According to DFT (PBE), chalcopyrite copper gallium ditelluride has a crystal density of 5.699 g cm⁻³, a mean nearest-neighbor separation of 2.617 Å, a length of lattice vector a of 6.098 Å, a c lattice constant of 12.17 Å and a mean distance between the tellurium site and the 4 closest atoms of 2.640 Å. In experiments on it, the density is 5.95 g/cm³ (chalcopyrite, 298 K) and a = 6 Å (chalcopyrite, 300 K). According to DFT (PBEsol), TiSiO4 (space group I41md) has a crystal density of 4.258 g cm⁻³, a mean nearest-neighbor separation of 1.792 Å, a length of lattice vector a of 6.179 Å, a c lattice constant of 5.717 Å and a mean distance between the titanium site and the 6 closest atoms of 1.940 Å. At the DFT (PBE) level, trigonal ordered Cd0.5Hg0.5S0.5Se0.5 (space group P3m1) shows a crystal density of 6.192 g cm⁻³, a mean nearest-neighbor separation of 2.626 Å, a length of lattice vector a of 4.317 Å, a c lattice constant of 14.09 Å and a mean distance between the mercury site and the 4 closest atoms of 2.653 Å. According to DFT (PBEsol), orthorhombic AlBNSb (space group Pmm2) has a crystal density of 4.988 g cm⁻³, a mean nearest-neighbor separation of 1.888 Å, a length of lattice vector a of 2.762 Å, a unit-cell edge length b of 3.786 Å, a c lattice constant of 5.527 Å and a mean distance between the antimony site and the 2 closest atoms of 2.418 Å. According to DFT (PBE), akimotoite (MgSiO3) (space group R-3) has a crystal density of 3.687 g cm⁻³, a mean nearest-neighbor separation of 1.829 Å, a length of lattice vector a of 4.779 Å, a c lattice constant of 13.71 Å and a shortest Mg–X distance (X any atom) of 2.011 Å. Measurements on MgSiO3 (R-3) find a density of 3.8 g/cm³ (akimotoite) and a = 4.728, c = 13.559 Å (ilmenite type). According to DFT (PBE), monoclinic ordered Sn0.25Si0.75 (space group C2) has a crystal density of 3.939 g cm⁻³, a mean nearest-neighbor separation of 2.430 Å, a length of lattice vector a of 9.737 Å, a unit-cell edge length b of 7.021 Å, a c lattice constant of 6.940 Å and a β angle of the conventional unit cell of 133.8 °. According to DFT (PBEsol), tetragonal MnFe5Ni6 (space group P4/mmm) has a crystal density of 8.883 g cm⁻³, a mean nearest-neighbor separation of 2.454 Å, a length of lattice vector a of 2.454 Å, a c lattice constant of 21.30 Å and a mean distance between the iron site and the 12 closest atoms of 2.475 Å. At the DFT (PBE) level, TaNbC2 (space group R-3m) shows a crystal density of 10.99 g cm⁻³, a mean nearest-neighbor separation of 2.236 Å, a length of lattice vector a of 3.167 Å, a c lattice constant of 15.54 Å and a mean distance between the tantalum site and the 6 closest atoms of 2.231 Å. At the DFT (PBEsol) level, tetragonal Pb2SbF (space group P4/mmm) shows a crystal density of 8.582 g cm⁻³, a mean nearest-neighbor separation of 2.713 Å, a length of lattice vector a of 5.042 Å, a c lattice constant of 4.225 Å and a mean distance between the lead site and the 2 closest atoms of 2.521 Å. At the DFT (PBE) level, trigonal Sn3STe2 (space group P-3m1) shows a crystal density of 5.931 g cm⁻³, a mean nearest-neighbor separation of 3.075 Å, a length of lattice vector a of 4.404 Å, a c lattice constant of 10.72 Å and a mean distance between the tin site and the 6 closest atoms of 3.112 Å. At the rev-vdW-DF2 level, orthorhombic Cr2OTeBr2 (space group Pmm2) shows a crystal density of 4.690 g cm⁻³, a mean nearest-neighbor separation of 2.319 Å, a length of lattice vector a of 3.245 Å, a unit-cell edge length b of 5.627 Å, a c lattice constant of 7.899 Å and a mean distance between the tellurium site and the 4 closest atoms of 2.777 Å. According to DFT (PBEsol), tetragonal ZrCrN2 (space group P4/mmm) has a crystal density of 6.740 g cm⁻³, a mean nearest-neighbor separation of 2.179 Å, a length of lattice vector a of 3.111 Å, a c lattice constant of 4.357 Å and a mean distance between the zirconium site and the 6 closest atoms of 2.193 Å. According to r2SCAN meta-GGA, ScGa3N4 (space group Pm) has a crystal density of 5.285 g cm⁻³, a mean nearest-neighbor separation of 1.961 Å, a length of lattice vector a of 5.238 Å, a unit-cell edge length b of 3.268 Å, a c lattice constant of 5.692 Å and a β angle of the conventional unit cell of 90.20 °. According to DFT (PBE), trigonal SnCdZn2O4 (space group P3m1) has a crystal density of 5.861 g cm⁻³, a mean nearest-neighbor separation of 2.075 Å, a length of lattice vector a of 3.419 Å, a c lattice constant of 11.92 Å and a mean distance between the tin site and the 4 closest atoms of 2.342 Å. At the DFT (PBEsol) level, monoclinic VFeTiO5 (space group Cm) shows a crystal density of 4.437 g cm⁻³, a mean nearest-neighbor separation of 1.883 Å, a length of lattice vector a of 9.751 Å, a unit-cell edge length b of 3.595 Å, a c lattice constant of 10.02 Å and a β angle of the conventional unit cell of 90.00 °. At the r2SCAN meta-GGA level, monoclinic ordered VGe0.25Sn0.75 (space group Cm) shows a crystal density of 6.605 g cm⁻³, a mean nearest-neighbor separation of 2.564 Å, a length of lattice vector a of 8.365 Å, a unit-cell edge length b of 5.557 Å, a c lattice constant of 6.893 Å and a β angle of the conventional unit cell of 96.99 °. At the DFT (PBE) level, Ga2AlP2Sb (space group I-4m2) shows a crystal density of 4.106 g cm⁻³, a mean nearest-neighbor separation of 2.454 Å, a length of lattice vector a of 4.065 Å, a c lattice constant of 17.14 Å and a mean distance between the phosphorus site and the 4 closest atoms of 2.423 Å. According to DFT (PBEsol), Ru2MnSn (space group Fm-3m) (remark: not the ground state) has a crystal density of 10.73 g cm⁻³, a mean nearest-neighbor separation of 2.663 Å, a length of lattice vector a of 6.151 Å and a mean distance between the manganese site and the 8 closest atoms of 2.663 Å. Measurements on it find a = 6.217 Å (L21, 298 K). At the DFT (PBEsol) level, rock-salt SnAs (space group Fm-3m) shows a crystal density of 6.881 g cm⁻³, a mean nearest-neighbor separation of 2.859 Å, a length of lattice vector a of 5.718 Å and a mean distance between the arsenic site and the 6 closest atoms of 2.859 Å. Experiment gives it a = 5.68 Å (rock-salt). At the DFT (PBE) level, trigonal CSi2 (space group P3m1) shows a crystal density of 2.909 g cm⁻³, a mean nearest-neighbor separation of 1.974 Å, a length of lattice vector a of 3.228 Å, a c lattice constant of 8.628 Å and a mean distance between the carbon site and the 4 closest atoms of 1.943 Å. At the DFT (PBEsol) level, rhombohedral ordered SnS0.5Se0.5 (space group R-3m) shows a crystal density of 5.792 g cm⁻³, a mean nearest-neighbor separation of 2.903 Å, a length of lattice vector a of 4.137 Å, a c lattice constant of 20.22 Å and a mean distance between the tin site and the 6 closest atoms of 2.924 Å. According to r2SCAN+rVV10, monoclinic WSnS3Te (space group P21/m) has a crystal density of 6.258 g cm⁻³, a mean nearest-neighbor separation of 2.501 Å, a length of lattice vector a of 6.613 Å, a unit-cell edge length b of 3.295 Å, a c lattice constant of 12.82 Å and a β angle of the conventional unit cell of 91.94 °. At the PBE+D3(BJ) level, Re2S3Se (space group P3m1) shows a crystal density of 8.753 g cm⁻³, a mean nearest-neighbor separation of 2.413 Å, a length of lattice vector a of 3.139 Å, a c lattice constant of 12.17 Å and a mean distance between the rhenium site and the 6 closest atoms of 2.433 Å. According to DFT (PBE), Ruddlesden-Popper barium orthoplumbate has a crystal density of 7.001 g cm⁻³, a mean nearest-neighbor separation of 2.305 Å, a length of lattice vector a of 4.392 Å, a c lattice constant of 13.43 Å and a mean distance between the lead site and the 6 closest atoms of 2.193 Å. Experiment gives it a density of 7.34 g/cm³ (tetragonal) and a = 4.305, c = 13.273 Å (K2MgF4 type).